DFT results

According to DFT-PBEsol, MgGaAsO [Pca2₁, orthorhombic] (remark: doubtful) has a static dielectric constant ε_0 of 14.

At the SOGGA level, defect chalcopyrite CdAl₂Se₄ (keeping the MgAl₂Se₄ lattice) shows a static dielectric constant ε_0 of 9.

In experiments on unstrained CdS (hexagonal, P63mc), the static permittivity is 9.1 (298 K). At the PBEsol+D3(BJ) level, zinc-blende CdS [F-43m] (+6.75% shear strain between [001] and [110]) (remark: doubtful) shows a static dielectric constant ε_0 of 10.

Experimentally, unstrained Ba2ScSbO6 (tetragonal) has a static permittivity of 24.3 (at 1 MHz). According to N12, double perovskite Ba₂ScSbO₆ (biaxially strained by +0.75% in the (001) plane) has a static dielectric constant ε_0 of 23.

At the DFT-PBEsol level, Cs₂AgBr [P4/mmm, tetragonal] shows a static dielectric constant ε_0 of 9.

According to DFT (r2SCAN), orthorhombic BaSi2 [Pnma] (-3% uniaxial strain along [010]) (remark: doubtful) has a static dielectric constant ε_0 of 17.

At the DFT-PBEsol level, HfThBr₈ [I4̄m2, tetragonal] shows a static dielectric constant ε_0 of 13.

At the DFT (r2SCAN) level, Sc₂InAuO₆ [P1̄, triclinic] shows a static dielectric constant ε_0 of 16.

At the DFT-PBEsol level, Ba₂AlTaO₆ [Fm3̄m, cubic] shows a static dielectric constant ε_0 of 23.

At the DFT-PBEsol level, ScTaO₄ [I4₁md, tetragonal] shows a static dielectric constant ε_0 of 41.

According to DFT-PBEsol, Mg₆NPSb₂ [Fm3̄m, cubic] (remark: doubtful) has a static dielectric constant ε_0 of 51.

According to DFT-PBEsol, ZnAl₂SeTe₃ [P1, triclinic] (-2.25% strain along [001], no Poisson relaxation) has a static dielectric constant ε_0 of 11.

According to DFT (r2SCAN), KNa₂InCl₆ [R3̄, rhombohedral] has a static dielectric constant ε_0 of 6.

At the DFT (r2SCAN) level, RbKMgH₄ [I4mm, tetragonal] (at a pressure of 10 GPa) shows a static dielectric constant ε_0 of 6.

According to DFT-PBEsol, NaGaSnO₄ [I4̄, tetragonal] has a static dielectric constant ε_0 of 7.

At the DFT-PBEsol level, CaMgS₂ [Cmcm, orthorhombic] shows a static dielectric constant ε_0 of 22.

At the DFT-PBEsol level, LiCaCoH₆ [F4̄3m, cubic] shows a static dielectric constant ε_0 of 11.

According to DFT-PBEsol, Na₄Ca₄As₃P [P4̄3m, cubic] has a static dielectric constant ε_0 of 10.

According to r2SCAN+D3(BJ)-ATM, LaZrNbO₆ [P312, trigonal] has a static dielectric constant ε_0 of 29.

At the DFT-PBEsol level, Ba2CaPbTe4 [P2/m] shows a static dielectric constant ε_0 of 18.

At the DFT-PBEsol level, PbZnHg₂S₄ [I4̄2m, tetragonal] (remark: doubtful) shows a static dielectric constant ε_0 of 16.

According to DFT-PBEsol, Zn2SeTe [Pmn21] (remark: doubtful) has a static dielectric constant ε_0 of 11.

According to DFT (LDA), zinc-blende MgSe [F-43m] (-1.5% biaxial strain in the (001) plane) has a static dielectric constant ε_0 of 7.

In experiments on Ba2MgWO6 (Fm-3m), the static permittivity is 19 (complex perovskite, at microwave frequency). According to DFT-PBEsol, cubic double perovskite Ba₂MgWO₆ has a static dielectric constant ε_0 of 22.

At the r2SCAN+D3(BJ)-ATM level, KCuSe [Cmcm] shows a static dielectric constant ε_0 of 6.

At the r2SCAN+D3(BJ) level, Na₃WO₃F₃ [R3, rhombohedral] shows a static dielectric constant ε_0 of 6.

According to DFT (r2SCAN), LiHSe [Cc, monoclinic] has a static dielectric constant ε_0 of 5.

At the DFT-PBEsol level, InAu2AsS4 [P1] (on the lattice of InAu2AsSe4) shows a static dielectric constant ε_0 of 12.

According to DFT (r2SCAN), BeMgCd₂Te₄ [P4̄2m, tetragonal] has a static dielectric constant ε_0 of 9.

According to DFT (r2SCAN), CsK₂Ag₃Sb₂ [R3̄m, rhombohedral] has a static dielectric constant ε_0 of 11.

At the DFT-PBEsol level, LiBaP [P6̄m2, hexagonal] (remark: doubtful) shows a static dielectric constant ε_0 of 26.

According to DFT (r2SCAN), Ir₄As₄Te₃Se [R3, rhombohedral] has a static dielectric constant ε_0 of 21.